| Formula | System | Method | Remark | Mean Br-Ir ICOHP (added Br bonded to 3 Ir, in an fcc hollow) [eV] | Mean Br-Ir bond order ICOBI (added Br bonded to 3 Ir, in an fcc hollow) |
|---|---|---|---|---|---|
| initially clean Ir(111) after adsorption of 7.9 Br atoms per nm² | 0.76 nm^2 surface supercell | r2SCAN+rVV10 | from a provisional projection | -2.00 | 0.32 |